{"compound": "RbTlPtI6", "space_group": "F-43m", "method": "PW91", "average electron effective mass [mₑ]": 0.33}
{"compound": "Zr3Hf2O10", "space_group": "C2/m", "method": "GGA-PBEsol", "average electron effective mass [mₑ]": 0.83}
{"compound": "ordered Mg₀.₃₇₅Cd₀.₁₂₅Zn₀.₅O", "space_group": "Pm", "method": "GGA-PBEsol", "average electron effective mass [mₑ]": 0.20}
{"compound": "PbCl2", "system": "sheet", "method": "r²SCAN", "average electron effective mass [mₑ]": 0.44}
{"compound": "LiBaGaP₂ (lithium barium gallium phosphide)", "space_group": "I-4m2", "system": "uniaxial strain ε = -1% along [001]", "method": "PBE+D3", "average electron effective mass [mₑ]": 0.32}
{"compound": "ordered AlP₀.₅As₀.₅", "space_group": "R3m", "method": "PBE+D3(BJ)", "average electron effective mass [mₑ]": 0.32}
{"compound": "ordered SnS₁.₅Se₀.₅", "space_group": "Imm2", "method": "GGA-PBEsol", "average electron effective mass [mₑ]": 0.37}
{"compound": "CsNbWO₆ (cesium niobium tungsten oxide)", "space_group": "Imma", "system": "+4.5% biaxial strain parallel to (100), zero out-of-plane strain", "method": "LDA", "average electron effective mass [mₑ]": 0.86}
{"compound": "ordered MgSn₀.₅Ge₀.₅O₃", "space_group": "R3", "system": "uniaxial strain ε = -1% along [11-20]", "method": "r²SCAN+rVV10", "average electron effective mass [mₑ]": 0.32}
{"compound": "hafnium germanate (HfGeO₄)", "space_group": "Cmmm", "method": "LAK", "average electron effective mass [mₑ]": 0.38}
{"compound": "InGa3O6", "space_group": "Cm", "system": "+2.4% uniaxial strain along [001], other dimensions held", "method": "GGA-PBE", "remark": "doubtful: the differences between the cells may be largely numerical noise or rounding", "average electron effective mass [mₑ]": 0.19}
{"compound": "beta-quartz germanium dioxide", "method": "GLLB-SC", "average electron effective mass [mₑ]": 0.42}
{"compound": "MnMg₄S₅ (manganese magnesium sulfide)", "space_group": "P3m1", "method": "GGA-PBE", "average electron effective mass [mₑ]": 2.16}
{"compound": "K2ZnSiH8", "space_group": "P3m1", "method": "PBE+D3(BJ)", "average electron effective mass [mₑ]": 0.88}
{"compound": "Mg₂PCl", "space_group": "R3m", "method": "PBE+D3(BJ)", "average electron effective mass [mₑ]": 0.19}
{"compound": "SnSrTi₂O₆ (tin strontium titanium oxide)", "space_group": "Amm2", "method": "GGA-PBEsol", "remark": "doubtful", "average electron effective mass [mₑ]": 1.31}